At the DFT-r2SCAN level, Nb$_4$CS$_5$ (C2/m, #12) shows an elastic constant C$_{46}$ of -9.8 GPa. At the DFT-r2SCAN level, Bi$_2$PdAuO$_6$ (P2$_1$/c, #14) shows an elastic constant C$_{46}$ of 3.1 GPa. At the DFT-r2SCAN level, Sc$_2$Mo$_3$O$_{12}$ (scandium(III) molybdate) (Pbcn, #60) shows an elastic constant C$_{44}$ of 33.5 GPa, an elastic constant C$_{55}$ of 17.6 GPa and an elastic constant C$_{66}$ of 15.8 GPa. At the DFT-r2SCAN level, Sc$_6$Au$_5$In (Immm, #71) shows an elastic constant C$_{44}$ of 36.8 GPa, an elastic constant C$_{55}$ of 25.1 GPa and an elastic constant C$_{66}$ of 58.3 GPa. At the r²SCAN+rVV10 level, TiNb$_2$Se$_6$ (C2/m, #12) shows an elastic constant C$_{11}$ of 47.6 GPa, an elastic constant C$_{12}$ of 21.3 GPa, an elastic constant C$_{13}$ of 24.7 GPa, an elastic constant C$_{22}$ of 136 GPa, an elastic constant C$_{23}$ of 23.1 GPa and an elastic constant C$_{33}$ of 111 GPa. According to r²SCAN+rVV10, C18H16O4S2 (P-1) has an elastic constant C$_{11}$ of 23.6 GPa, an elastic constant C$_{12}$ of 7.0 GPa, an elastic constant C$_{13}$ of 16.8 GPa, an elastic constant C$_{22}$ of 26.3 GPa, an elastic constant C$_{23}$ of 8.5 GPa and an elastic constant C$_{33}$ of 18.4 GPa. At the DFT-r2SCAN level, CaSeO$_3$ (calcium selenite) (P2$_1$, #4) shows an elastic constant C$_{44}$ of 18.6 GPa, an elastic constant C$_{55}$ of 13.9 GPa, an elastic constant C$_{66}$ of 14.8 GPa, an elastic constant C$_{15}$ of -0.7 GPa, an elastic constant C$_{25}$ of 4.8 GPa and an elastic constant C$_{35}$ of -10.3 GPa. According to r²SCAN+U, CaNiF6 (R-3) has an elastic constant C$_{15}$ of 16.4 GPa.